First-principles data

Q: What does MACE-MPA-0+D3(BJ) (machine-learned potential) give for a neutral sulfur-site vacancy (VS) (site 3 of 3) in W2S3Se (P-6m2, No. 187) (36-atom supercell, elemental reference states)?
A: The defect formation energy is 3.42 eV.

Task: estimate the DFT (PBEsol) result for a neutral iridium-site vacancy (VIr) in IrO2 (P42/mnm, No. 136) (24-atom host supercell, Ir-rich regime).
Answer: defect formation energy 3.01 eV

Q: What does PBE+D3(BJ) give for a neutral H interstitial in GaAl2PAs2 (Pm) (24-atom cell, from the pure elements) (remark: doubtful: it includes the strain energy of another functional's geometry)?
A: The defect formation energy is 1.62 eV.

Task: estimate the DFT (PBEsol) result for a neutral Ga vacancy in ScGaN2 (Pmmn) (32-atom cell, from the pure elements) (remark: doubtful: it includes the strain energy of another functional's geometry).
Answer: defect formation energy 5.56 eV

Task: estimate the DFT (PBEsol) result for a neutral Li interstitial in cotunnite-type SrH2 (Pnma) (24-atom cell, H-rich) (remark: doubtful: it includes the strain energy of another functional's geometry).
Answer: defect formation energy 1.48 eV

Q: What does PBE+D3 give for a neutral In vacancy (next to 1 In and 3 Se) in In2SeS (R3m) (28-atom cell, from the pure elements) (remark: doubtful: it includes the strain energy of another functional's geometry)?
A: The defect formation energy is 2.54 eV.

Task: estimate the DFT (PBEsol) result for neutral hydrogen in an interstitial position (H_i) in SnC (I-4m2, No. 119) (Sn-rich chemical potentials, 32 atoms per supercell, biaxial ε∥ = -1.5% in (001)).
Answer: defect formation energy 1.88 eV

Task: estimate the PET-OMat-S (machine-learned potential) result for a neutral scandium-on-lanthanum antisite defect (ScLa) in LaScAl2O6 (Imm2, No. 44) (40-atom supercell, elemental reference states).
Answer: defect formation energy 0.76 eV

Task: estimate the DFT (PBE) result for neutral oxygen in an interstitial position (O_i) in TaSe2 (P63/mmc, No. 194) (24-atom host supercell, Se-rich regime) (remark: doubtful: it includes the strain energy of another functional's geometry).
Answer: defect formation energy -1.10 eV

Q: What does MACE-MPA-0 (machine-learned potential) give for neutral copper in an interstitial position (Cu_i) in Si3Ge (P-4m2, No. 115) (32-atom host supercell, Si-rich regime)?
A: The defect formation energy is 1.22 eV.

Q: What does DFT (PBEsol) give for a neutral O vacancy in PbMoO4 (C2/c) (24-atom cell, from the pure elements)?
A: The defect formation energy is 5.28 eV.

Task: estimate the DFT (PBEsol) result for a neutral native phosphorus interstitial (P_i) in Al3NP2 (C222, No. 21) (24-atom supercell, elemental reference states).
Answer: defect formation energy 2.24 eV